DFT results

Compound, System, Theory, Remark, Result
"hydroxylated monoclinic ZrO2(-111), with 4.5 bridging OH per nm², carrying the product of Ru(dmbd)(CO)3 → Ru(dmbd)(CO)2* + CO", "H2 adsorbed, 1.33 nm² cell, gas at 10 Pa", transition-state theory on optB88-vdW//r2SCAN+rVV10, not checked against measurements, "log10 of the equilibrium site occupancy (fraction of sites) by the intact molecule at 250 °C, neglecting reactions -7.8"
"Cu2O(100) with 5.6 bridging OH per nm² (a model of copper's native oxide), carrying the product of O-H* + CoCp2 → O-Co(C5H5)* + CpH", "reaction Co(C5H5)* + H2 → CoH(C5H5)* + H* (with that H on an atom that held the fragment), lateral cell area: 1.43 nm²", optB88-vdW//r2SCAN+rVV10, not checked against measurements; the precursor's own reaction is doubtful, "reaction energy with the products still adsorbed and the surface annealed, referenced to the separated reactants -0.75 eV"
bare (100) face of TiN, "reaction Ru(EtCp)(NC4H4) → C11H12NRu* + H* (by C-H scission, with the H going to the surface's N; Ru(EtCp)(NC4H4) = (ethylcyclopentadienyl)(pyrrolyl)ruthenium), lateral cell area: 1.16 nm²", rev-vdW-DF2//r2SCAN+rVV10, not checked against measurements, ΔE_rxn (separated reactants → adsorbed products) -0.58 eV
bare Cu(111), "reaction Ru(tmm)(CO)3 → Ru(tmm)(CO)2* + CO* (Ru(tmm)(CO)3 = tricarbonyl(trimethylenemethane)ruthenium) at a full inhibitor layer of p-toluidine (bound by toluidine → C7H8N* + ½ H2; 4.0 per nm²), 1.48 nm² cell", rev-vdW-DF2//r2SCAN+rVV10, "not checked against measurements; a surface atom is drawn up, over an unknown barrier; an unconfirmed saddle; the inhibitors move aside, over an unknown barrier", "apparent activation energy relative to the separated reactants 1.70 eV; E_TS − E_IS, with the adsorbed state as initial state (IS) 2.06 eV; ΔE‡ shift of the TS level by the inhibitor (inhibited − uninhibited, best site on each) 1.75 eV"
a-HfO2 with a surface OH coverage of 6.7 per nm², "reaction O-H* + HfCp(OMe)3 → O-Hf(C5H5)(OMe)2* + MeOH (HfCp(OMe)3 = (cyclopentadienyl)trimethoxohafnium) at a full inhibitor layer of (dimethylamino)trimethylsilane (bound by SiMe3(NMe2) + H* → SiC3H9* + C2H7N; 2.5 per nm²), less one molecule per cell,, lateral cell area: 1.19 nm²", rev-vdW-DF2//r2SCAN+rVV10, not checked against measurements; one patch of a glass that a learned potential made, "apparent activation energy relative to the separated reactants -0.38 eV; E_TS − E_IS, with the adsorbed state as initial state (IS) 0.82 eV; ΔE‡ shift of the TS level by the inhibitor (inhibited − uninhibited, best site on each) 1.12 eV; net reaction energy with reactants and products at infinite separation 0.04 eV"
amorphous TiO2 at 4.1 OH·nm⁻² bearing the O-MoH(C5H5)2* species left when Cp2MoH2 reacts with O-H* and gives off H2, "reaction MoH(C5H5)2* + H2 → MoH2(C5H5)* + CpH, lateral cell area: 1.46 nm²", rev-vdW-DF2//r2SCAN+rVV10, not checked against measurements; one patch of a glass that a learned potential made; the reference surface relaxed to a lower form; the surface rearranged as it relaxed, ΔE_rxn (separated reactants → adsorbed products) 0.25 eV; net reaction energy with reactants and products at infinite separation 1.07 eV; desorption energy E_des of the gas-phase product 0.82 eV
amorphous Al2O3 with 7.2 OH per nm², "reaction Mo(CO)6 → Mo(CO)5* + CO at a full inhibitor layer of trimethoxy(phenyl)silane (bound by SiPh(OMe)3 + H* → SiC8H11O2* + CH4O; 1.8 per nm²), 1.11 nm² cell, gas at 10 Pa", transition-state theory on HSE06-D3(BJ)//r2SCAN+rVV10, not checked against measurements; one patch of a glass that a learned potential made; the slab has a lower form; with estimated vibrations, base-10 logarithm of the unimolecular rate constant from the adsorbed state in s⁻¹ at 250 °C -5.9
methylated a-SiO2 (SiOCH model) with 2.8 Si-CH3 and 1.4 OH per nm², "reaction O-H* + Mn(EtCp)2 → O-Mn(EtCp)* + EtCpH (Mn(EtCp)2 = bis(ethylcyclopentadienyl)manganese), lateral cell area: 1.45 nm²", optB88-vdW//r2SCAN+rVV10, "r2SCAN+rVV10 missed its lab check on barriers; includes a change of spin, on which the methods differ by about 1 eV; one patch of a glass that a learned potential made; the slab may have a lower form", "E_TS − E_IS, with the adsorbed state as initial state (IS) 1.28 eV"